indium gallium oxide (amorphous, 2 In per 1 Ga), In atom (bonded to 6 O; 3.94 Å from the defect) at two interstitial H from a split H2 (charge 0; as one H on metal and a hydroxyl; the metals nearest to either H are In at 1.8 Å, Ga at 2.6 Å, In at 2.7 Å, In at 2.7 Å and In at 2.8 Å) | HSE06 on r2SCAN geometries (remark: such values missed their lab check, which had only other elements; a learned potential made the glass) | ¹¹⁵In C_Q 250 MHz
indium zinc oxide (amorphous, 2 In per 1 Zn), In atom (with a share of the trapped electrons; neighbours O at 2.18, 2.19, 2.24 and 2.33 Å; nearest metal In at 3.14 Å; 2.86 Å from the defect) at interstitial H (charge -1; as a hydroxyl; nearest metals Zn at 2.3 Å, In at 2.5 Å, In at 2.7 Å, In at 2.8 Å and In at 2.9 Å) | HSE06 on r2SCAN geometries (remark: such values missed their lab check, which had only other elements; a learned potential made the glass; it may ionize in a larger cell; metals trap two of the electrons, and in HSE06 such forms are almost never as stable as charge +1) | ¹¹⁵In C_Q 304 MHz | asymmetry parameter η of the electric field gradient tensor 0.59
indium zinc oxide (amorphous, 5 In per 1 Zn), In atom (bonded to 5 O; 2.65 Å from the defect) at interstitial H (charge -1; as a hydroxyl; nearest metals Zn at 2.2 Å, In at 2.4 Å, In at 2.5 Å, In at 2.7 Å and In at 3.1 Å) | LAK on r2SCAN geometries (remark: such values missed their lab check, which had only other elements; a learned potential made the glass; the structure isn't a minimum in HSE06; it may ionize in a larger cell; metals trap two of the electrons, and in HSE06 such forms are almost never as stable as charge +1; includes a lasting rearrangement of the glass) | ¹¹⁵In C_Q 209 MHz
In-Ga-Zn oxide (amorphous, 10:1:1 metal atomic ratio), In atom (bonded to 6 O; 3.17 Å from the defect) at interstitial H (charge +1; as a hydroxyl; nearest metals In at 2.7 Å, In at 2.7 Å, In at 2.7 Å, In at 3.2 Å and In at 3.2 Å) | LAK on r2SCAN geometries (remark: such values missed their lab check, which had only other elements; a learned potential made the glass; the structure isn't a minimum in HSE06; the sign means little, as η is near 1) | ¹¹⁵In C_Q 308 MHz